| crystal | space group | case | method | remark | result |
|---|---|---|---|---|---|
| Ru | P6<sub>3</sub>/mmc | ordered alloy with Nb on 1 of 16 Ru sites, Ru<sub>15</sub>Nb (P-6m2), uncharged cell, stretched in the [0001] direction with all other strains free to relax | r2SCAN | - | ε<sub>trans</sub> (⊥ load, ⊥ [2-1-10]) at ε<sub>axial</sub> = +1% -0.2 %; ε<sub>trans</sub> (⊥ load, ⊥ [2-1-10]) at ε<sub>axial</sub> = +2.5% -0.5 %; ε<sub>trans</sub> (⊥ load, ⊥ [2-1-10]) at ε<sub>axial</sub> = +5% -1.0 %; ε<sub>trans</sub> (⊥ load, ⊥ [2-1-10]) at ε<sub>axial</sub> = +7.5% -1.4 %; ε<sub>trans</sub> (⊥ load, ⊥ [2-1-10]) at ε<sub>axial</sub> = +8.8% -1.6 %; ε<sub>trans</sub> (⊥ load, ⊥ [2-1-10]) at ε<sub>axial</sub> = +10% -1.8 % |
| pristine nickel (111) surface | - | recoil ejection of Ni from the surface, Ni at the very top of the surface launched straight out along the normal, 9×Ni-Ni bonds, A = 0.62 nm², T = 0 K | r2SCAN | - | mean length of its Ni-Ni bonds to the surface before the kick 2.45 Å; q(Ni) of the kicked atom (Bader partitioning, before recoil) -0.03 e; mean Bader charge ⟨q_Ni⟩ of its bonding partners before the recoil -0.01 e |
| B at the symmetric Σ17 [001] tilt grain boundary with (530) boundary plane in bcc W | - | solute coverage of one atom per 0.88 nm² | RPBE | only its sign in r2SCAN was checked against measurements | Rice-Wang strengthening energy per solute atom (positive = strengthening, negative = embrittling), solute in its most stable site on either fracture surface -0.01 eV |
| reaction Al(CH3CH(CH2)CH3)(iPr-amd)* → Al(CH3CH(CH2)CH3)* + iPr-amd* on Al/Cu-terminated θ-CuAl2(101) | - | iPr-amd: N,N'-diisopropylacetamidinate | r2SCAN+rVV10//rev-vdW-DF2 | this method puts whole depositions too far uphill | reaction energy with each species adsorbed separately 0.43 eV |